DFT results

r2SCAN+rVV10 gives the etch step (*O)SiF3 + CF3(g) → *O• + SiF3(CF3)(g) (CF3• breaking the last Si-O back bond, from the Si side; once the site has reacted with 2 HF) on α-cristobalite SiO2(101) with a surface fluorine density of 4.9 nm⁻² (1.63 nm² cell) (remark: so low a frequency is only rough) a lower bound on the transition state's imaginary frequency of 165 cm-1.
r2SCAN+rVV10 gives the etch step (*N)2SiF2 + HCl(g) → (*N)SiClF2 + *NH (HCl breaking the Si-N back bond; once the site has reacted with 1 HF) on amorphous Si3N4 with 4.3 NH2 and 4.3 NH per nm² (at the Si that starts bonded to F at 1.59, F at 1.60, N at 1.71 and N at 1.73 Å, whose 1.71 Å bond breaks, 1.16 nm² cell) (remark: one patch of a glass that a learned potential made; one site of one small amorphous model; the saddle covers only a later part of the step; the saddle may be that of another motion; the surface is metastable, as it has a lower form; so low a frequency is only rough) a lower bound on the transition state's imaginary frequency of 60 cm-1.
r2SCAN+rVV10 gives the reaction AlCl3 → AlCl2* + Cl* (dissociative adsorption) on bare Si(100), with buckled dimers (p(2×2)) (1.18 nm² cell) (remark: the saddle may be that of another motion; so low a frequency is only rough) a lower bound on the transition state's imaginary frequency of 28 cm-1.